{"compound": "Be2LiKSb2", "space_group": "P-3m1", "method": "PET-MAD-S 1.6 (machine-learned potential)", "ΔH_f [eV per atom]": -0.3}
{"compound": "SnCd4Te5", "space_group": "I4/mmm", "method": "r2SCAN meta-GGA", "ΔH_f [eV per atom]": -0.4}
{"compound": "Zn3AuCa2", "space_group": "R-3m", "method": "rVV10", "ΔH_f [eV per atom]": -0.4}
{"compound": "InCuCd2Se4", "space_group": "Cm", "method": "r2SCAN meta-GGA", "ΔH_f [eV per atom]": -0.6}
{"compound": "AlSc2Ga2N5", "space_group": "R3m", "method": "HSE06 hybrid DFT", "ΔH_f [eV per atom]": -1.1}
{"compound": "Al2Sc", "space_group": "P6/mmm", "method": "DFT (PBEsol)", "ΔH_f [eV per atom]": -0.5, "experiment": "Al2Sc (Fd-3m): formation enthalpy -141.6 kJ/mol (reaction calorimetry)"}
{"compound": "Mg2Ba2P2O", "space_group": "I4/mmm", "method": "DFT (PBEsol)", "ΔH_f [eV per atom]": -1.5}
{"compound": "Ag5H4F", "space_group": "R-3m", "method": "r2SCAN meta-GGA", "ΔH_f [eV per atom]": 0.0}
{"compound": "PdTaGe", "space_group": "P-6m2", "method": "DFT (PBEsol)", "ΔH_f [eV per atom]": -0.4}
{"compound": "Ir2Si", "space_group": "P-62m", "method": "HSE06 hybrid DFT", "remark": "doubtful: it includes the strain energy of another functional's geometry", "ΔH_f [eV per atom]": -0.4}
{"compound": "Zn2RhScLa2", "space_group": "I4/mmm", "method": "DFT (PBEsol)", "ΔH_f [eV per atom]": -0.4}
{"compound": "Al4PAsSb2", "space_group": "Pmm2", "method": "MS1", "ΔH_f [eV per atom]": -0.4}
{"compound": "AuAgBa2As2", "space_group": "P-6m2", "method": "SevenNet-0 (machine-learned potential)", "ΔH_f [eV per atom]": -0.9}
{"compound": "AgRu2W", "space_group": "Ama2", "method": "OFR2", "ΔH_f [eV per atom]": 0.3}
{"compound": "Ni2Ta", "space_group": "I4/mmm", "method": "DFT-LDA", "ΔH_f [eV per atom]": -0.4}
{"compound": "Al2ScPd3", "space_group": "P4/mmm", "method": "r²SCAN+SOC", "ΔH_f [eV per atom]": -0.9}